DFT results

According to DFT-PBE, a Pb dopant on an Al site (Pb<sub>Al</sub>) in InAlP<sub>2</sub> [P3m1, No. 156] (1-in-9 replacement) (remark: doubtful) has a total spin moment per cell of 0.498 Bohr magnetons and a maximum local spin moment of 0.049 Bohr magnetons.

According to r2SCAN+rVV10, a Cl dopant on a Se site (Cl<sub>Se</sub>) in W<sub>2</sub>S<sub>3</sub>Se [P-6m2, No. 187] (doped with 25% chlorine) (remark: doubtful) has a total spin moment per cell of 0.188 Bohr magnetons and a maximum local spin moment of 0.154 Bohr magnetons.

At the DFT-PBEsol level, a neutral K vacancy in K2Sn2O3 [I213] (28-atom cell) (remark: doubtful) shows a total spin moment per cell of 0.479 Bohr magnetons and a maximum local spin moment of 0.027 Bohr magnetons.

According to DFT-r2SCAN, a neutral Al vacancy defect (v<sub>Al</sub>) (site 2 of 2) in ScGaAl<sub>2</sub>N<sub>4</sub> [Pm, No. 6] (32-atom host supercell) has a total spin moment per cell of 3 Bohr magnetons and a maximum local spin moment of 0.585 Bohr magnetons.

At the DFT (LDA) level, an In dopant on a Ca site (In<sub>Ca</sub>) in SrCa<sub>2</sub>F<sub>6</sub> [I4/mmm, No. 139] (doped with 25% indium) (remark: doubtful) shows a total spin moment per cell of 0.042 Bohr magnetons and a maximum local spin moment of 0.021 Bohr magnetons.

According to DFT-PBE, a neutral Mn vacancy defect (v<sub>Mn</sub>) in MnO [R-3m, No. 166] ((0001)-oriented, in-plane biaxial strain of +4.5%, supercell size 32 atoms) has a total spin moment per cell of 3 Bohr magnetons and a maximum local spin moment of 3.973 Bohr magnetons.

According to RPBE, an Al dopant on a Ge site (Al<sub>Ge</sub>) in BaGeF<sub>6</sub> [R-3m, No. 166] (biaxial ε<sub>∥</sub> = +1.6% on (0001), doping level 1/4) has a total spin moment per cell of 0.987 Bohr magnetons and a maximum local spin moment of 0.136 Bohr magnetons.

At the DFT-PBEsol level, Si substituting for B in a sheet of BN (under +1.6% of biaxial strain in its plane, 1 in 16) shows a total spin moment per cell of 1 Bohr magnetons and a maximum local spin moment of 0.241 Bohr magnetons.

At the DFT-PBEsol level, a C dopant on a N site (C<sub>N</sub>) (next to 3 Si) in Ge<sub>3</sub>Si<sub>3</sub>N<sub>8</sub> [R3, No. 146] (1-in-16 replacement) shows a total spin moment per cell of 1 Bohr magnetons and a maximum local spin moment of 0.368 Bohr magnetons.

According to DFT-r2SCAN, a Cu dopant on a Cd site (Cu<sub>Cd</sub>) (site 4 of 5) in MgCd<sub>5</sub>Te<sub>6</sub> [P3m1, No. 156] (1-in-15 replacement) (remark: doubtful) has a total spin moment per cell of 0.355 Bohr magnetons and a maximum local spin moment of 0.090 Bohr magnetons.

According to DFT-PBE, an Al dopant on a Si site (Al<sub>Si</sub>) (site 1 of 3) in orthorhombic BaSi<sub>2</sub> (1-in-16 replacement) (remark: doubtful: the moment doesn't fit the electron count, so bands are partly filled on this k-mesh) has a total spin moment per cell of 0.665 Bohr magnetons and a maximum local spin moment of 0.044 Bohr magnetons.

According to AM05, Cr substituting for Cd in CdO [Fm-3m] (12.5% Cr) (remark: doubtful: the moment doesn't fit the electron count, so bands are partly filled on this k-mesh) has a total spin moment per cell of 3.583 Bohr magnetons and a maximum local spin moment of 3.024 Bohr magnetons.

According to DFT-r2SCAN, V substituting for Ti (4-fold site) in ZrTiO4 [Cm] (25% V) has a total spin moment per cell of 1 Bohr magnetons and a maximum local spin moment of 0.982 Bohr magnetons.

At the DFT-HSE06 level, a neutral Na-site vacancy in cubic NaBiF6 (sodium bismuth fluoride) [No. 225] (32-atom supercell) (remark: doubtful) shows a total spin moment per cell of 1 Bohr magnetons.

At the DFT-PBEsol level, a neutral Te-on-Ge antisite (Te<sub>Ge</sub>) in rhombohedral GeTe ((0001)-oriented, in-plane biaxial strain of +1.6%, supercell size 32 atoms) (remark: doubtful) shows a total spin moment per cell of 0.205 Bohr magnetons and a maximum local spin moment of 0.033 Bohr magnetons.

At the DFT-r2SCAN level, a neutral Cl vacancy defect (v<sub>Cl</sub>) (next to 8 Cl, 2 Lu and 1 Y) in YLuCl<sub>6</sub> [P-6, No. 174] (24-atom host supercell) shows a total spin moment per cell of 1 Bohr magnetons and a maximum local spin moment of 0.201 Bohr magnetons.

According to DFT-PBE, an In dopant on a Sn site (In<sub>Sn</sub>) in SnGeSiN<sub>4</sub> [Cc, No. 9] (1-in-4 replacement) has a total spin moment per cell of 0.996 Bohr magnetons and a maximum local spin moment of 0.069 Bohr magnetons.

At the DFT-PBEsol level, a B dopant on a Si site (B<sub>Si</sub>) in GeSiN<sub>2</sub>O [P2<sub>1</sub>, No. 4] (1-in-6 replacement) shows a total spin moment per cell of 1 Bohr magnetons and a maximum local spin moment of 0.218 Bohr magnetons.

According to PBEsol+D3(BJ), a neutral Ga vacancy defect (v<sub>Ga</sub>) (site 3 of 3) in InGa<sub>3</sub>AlAs<sub>5</sub> [Cm, No. 8] (30-atom host supercell) (remark: doubtful: the moment doesn't fit the electron count, so bands are partly filled on this k-mesh) has a total spin moment per cell of 0.848 Bohr magnetons and a maximum local spin moment of 0.087 Bohr magnetons.

At the DFT-r2SCAN level, a Ti dopant on a Ga site (Ti<sub>Ga</sub>) (4-fold site) in GaAlO<sub>3</sub> [Cm, No. 8] (1-in-6 replacement) shows a total spin moment per cell of 1 Bohr magnetons and a maximum local spin moment of 0.616 Bohr magnetons.

According to DFT-PBEsol, a F dopant on an O site (F<sub>O</sub>) in Gd<sub>2</sub>O<sub>2</sub>Se [P-3m1, No. 164] (doped with 8.33% fluorine) has a total spin moment per cell of 83 Bohr magnetons and a maximum local spin moment of 6.746 Bohr magnetons.

According to DFT-PBEsol, a Ge dopant on a Bi site (Ge<sub>Bi</sub>) in rhombohedral BiAlO<sub>3</sub> [R3c, No. 161] (1-in-8 replacement) has a total spin moment per cell of 0.998 Bohr magnetons and a maximum local spin moment of 0.305 Bohr magnetons.

At the PBE0 level, a P dopant on a Se site (P<sub>Se</sub>) (site 2 of 3) in In<sub>3</sub>GaSe<sub>3</sub>S [P3m1, No. 156] (1-in-12 replacement) (remark: doubtful) shows a total spin moment per cell of 0.500 Bohr magnetons and a maximum local spin moment of 0.149 Bohr magnetons.

According to DFT-PBE, a neutral As-on-In antisite (As<sub>In</sub>) (site 2 of 2) in In<sub>4</sub>GaAs<sub>5</sub> [Cm, No. 8] (30-atom host supercell) has a total spin moment per cell of 0.086 Bohr magnetons and a maximum local spin moment of 0.010 Bohr magnetons.

According to PBE+D3(BJ), a neutral Ga vacancy defect (v<sub>Ga</sub>) in GaBAs<sub>2</sub> [R3m, No. 160] (28-atom host supercell) (remark: doubtful) has a total spin moment per cell of 0.001 Bohr magnetons and a maximum local spin moment of 0.000 Bohr magnetons.

At the PBEsol+D3(BJ) level, a neutral O vacancy defect (v<sub>O</sub>) (site 3 of 3) in BaSr<sub>4</sub>O<sub>5</sub> [Immm, No. 71] (30-atom host supercell) (remark: doubtful: a missing or small moment may come from starting with too little spin, or none) shows a total spin moment per cell of 0.000 Bohr magnetons and a maximum local spin moment of 0.000 Bohr magnetons.

According to DFT (LDA), a Ge dopant on an Al site (Ge<sub>Al</sub>) in GaAlB<sub>4</sub>N<sub>6</sub> [P3m1, No. 156] (1-in-4 replacement) has a total spin moment per cell of 1 Bohr magnetons and a maximum local spin moment of 0.351 Bohr magnetons.

At the DFT-r2SCAN level, a Cu dopant on a Pb site (Cu<sub>Pb</sub>) in nadorite (PbSbO<sub>2</sub>Cl) (1-in-6 replacement) shows a total spin moment per cell of 1 Bohr magnetons and a maximum local spin moment of 0.650 Bohr magnetons.

At the DFT-PBEsol level, Pb substituting for Sc in ScGaZnO4 [R3m] (1 in 4) (remark: doubtful) shows a total spin moment per cell of 0.123 Bohr magnetons and a maximum local spin moment of 0.032 Bohr magnetons.

According to DFT (LDA), Cd substituting for In in InGaS2 [P-6m2] (25% Cd) (remark: doubtful) has a total spin moment per cell of 0.156 Bohr magnetons and a maximum local spin moment of 0.033 Bohr magnetons.

At the DFT-PBEsol level, a neutral P-on-Cl antisite in Ba2PCl [R-3m] (28-atom cell) shows a total spin moment per cell of 1.999 Bohr magnetons and a maximum local spin moment of 0.245 Bohr magnetons.

At the B3LYP level, a Zn dopant on an Al site (Zn<sub>Al</sub>) in In<sub>2</sub>AlP<sub>2</sub>As [P3m1, No. 156] (+1.5% biaxial strain in the (0001) plane (indexed on the ordered cell), 1 in 4) (remark: doubtful) shows a total spin moment per cell of 0.497 Bohr magnetons and a maximum local spin moment of 0.039 Bohr magnetons.